DFT results

## addition WOCl4(g) + H2S(g) → W(OH)(SH)Cl4(g)
ωB97X-D3(BJ) results
entropy of the singlet transition state relative to the separated reactants at 298 K and 1 bar: -148.5 J/(mol K)
ΔE_ZPE (singlet TS minus separated reactants): 0.8 kJ mol⁻¹

## amorphous HfO2 on an amorphous In3GaZn2O8 substrate, Zn atom (bonded to 4 O at 1.91 to 2.07 Å; 2.1 Å from the defect's centre; 5.4 Å into the amorphous In3GaZn2O8 from the interface) at an O vacancy (charge 0; 4.0 Å into the amorphous In3GaZn2O8 from the interface) in a stack
HSE06 results
remark: one small model of the interface; includes a wider rearrangement of the stack; atoms move off their sites; the defect has rebonded away from its first site
q_IAO(Zn) in the ground state: 1.51 e

## Al self-adatom on Al(111) with 25 at.% Ag in the outermost layer
transition-state theory on PBEsol with r²SCAN+rVV10's prefactor results
remark: not checked against measurements; the added element's arrangement is assumed
rate constant k_hop(25 °C) per path, easiest direction: 6.9e+09 s⁻¹
rate constant k_hop(100 °C) per path, easiest direction: 2.6e+10 s⁻¹
rate constant k_hop(250 °C) per path, easiest direction: 1.1e+11 s⁻¹

## pristine Ir(111), Cl atom (in Cl2MoO; bonded to Mo, and to Ir of the surface) of the adsorbed product of the step MoO2Cl2 → MoOCl2* + O*, 0.98 nm⁻² coverage
r²SCAN+rVV10 results
remark: the product may have lower forms
d_Cl-Mo: 2.34 angstrom
Cl(adsorbate)-Ir(surface) bond distance: 2.50 angstrom
height z (z = 0 at the top heavy atom of the adsorbate-free surface): 2.6 angstrom

## cubic platinum dialuminide (PtAl2) [Fm-3m], vacancy-mediated yttrium diffusion, on the Al sublattice, in a pair with one Al vacancy
optB86b-vdW on r²SCAN geometries results
remark: not checked against measurements; activation energies built on it missed their lab check
barrier to long-range 3D migration: 1.02 eV
highest transition-state energy among the impurity hops, referenced to the ground-state impurity–vacancy complex: 0.05 eV

## Ta at the Σ17 symmetric tilt GB in fcc Cu with boundary plane (410) and tilt axis [001], substitutional solute on the Cu site, 1.26 atoms nm⁻²
PBEsol + Landauer transport results
remark: the same calculation in r2SCAN missed its lab check on pure metals' clean boundaries; may not be converged
excess specific resistance relative to the clean boundary: 0.226 fΩ m²
specific resistance: 0.354 fΩ m²
average electron reflection coefficient: 28.8 %
area-normalised Landauer conductance, G/A: 0.8117 ×10¹⁵ S/m²

## a-InGaZnO (In:Ga:Zn = 4:1:1), In atom (bonded to 5 O and 1 H; to 6 O without the defect; 1.97 Å from the defect) at an O vacancy with one H 3.7 Å away (charge -1; as H on metal; the missing O was bonded to 4 In; the metals nearest to the vacant site are Ga at 1.7 Å, In at 1.7 Å, In at 1.8 Å, In at 3.2 Å and Zn at 3.6 Å)
HSE06 on r²SCAN geometries results
remark: such values missed their lab check, which had only other elements; a learned potential made the glass; it may ionize in a larger cell; metals trap two of the electrons, and in HSE06 such forms are almost never as stable as charge +1
indium-115 quadrupolar coupling C_Q: -196 MHz

## clean Ge(100)-p(2×2) with buckled dimers, reaction TiCl4 → TiCl3* + Cl* (dissociative adsorption), surface supercell of 1.28 nm²
r²SCAN+rVV10 results
zero-point energy correction to the adsorption energy before reaction: 0.02 eV
zero-point correction to ΔE_rxn, from the separated reactants to the product: 0.02 eV

## β-Si3N4(0001) with NH2 and NH coverages of 6.0 and 6.0 nm⁻², band of the N-H stretch of hydrogen-bonded NH2 bonded to Si (the higher in wavenumber of 2 such; one mode per cell) at the reacting site after the step N-Hf(NH2)(NMe2)2* + NH3 → N-Hf(NH2)2(NMe2)* + HNMe2 (earlier: Hf(NMe2)4 binds at N-H and loses NMe2 as HNMe2, then NH3 replaces the grafted group's NMe2 with NH2, releasing HNMe2), simulation cell of 1.5 nm²
r²SCAN+rVV10 results
remark: the product may have lower forms
bond length averaged over the stretching bonds: 1.012 angstrom
axial component of the bond's Cartesian interatomic force constant: 41.3 eV/Å²
H···N H-bond distance: 2.14 angstrom

## a-InGaZnO (In:Ga:Zn = 5:1:6), Zn atom (bonded to 3 O; 2.55 Å from the defect) at interstitial H (charge -1; as a hydroxyl; nearest metals Zn at 2.5 Å, Zn at 2.6 Å, Ga at 2.6 Å, Zn at 2.7 Å and Zn at 3.0 Å)
r2SCAN results
remark: such values missed their lab check; a learned potential made the glass; it may ionize in a larger cell; metals trap two of the electrons, and in HSE06 such forms are almost never as stable as charge +1; includes a lasting rearrangement of the glass
electric quadrupole interaction constant C_Q(⁶⁷Zn): -13.7 MHz
EFG asymmetry parameter η: 0.27

## OH,H-passivated AlN(10-10) (1 OH per outermost Al, 1 H per outermost N), recoil ejection of Al(OH) from the surface, Al(OH) with 3 Al-N bonds to the surface given a translational kick straight out along the normal, its Al starting 2.16 Å under the highest atom, in a 0.93 nm² cell at 0 K
HSE06 on r²SCAN geometries results
remark: not checked against measurements
neutral Al(OH) removal energy at frozen geometry: 9.72 eV

## SiH2I2* → SiHI2* + H* step on Ni/Si-terminated NiSi(111) carrying 1.3 preadsorbed N,N'-diisopropylacetamidinate (iPr-amd) ligands per nm², 1.54 nm² cell, iPr-amd: N,N'-diisopropylacetamidinate
harmonic transition-state theory on RPBE//rev-vdW-DF2 results
log10 k_b (s⁻¹ per site, unit coverages) at 300 °C: 1.2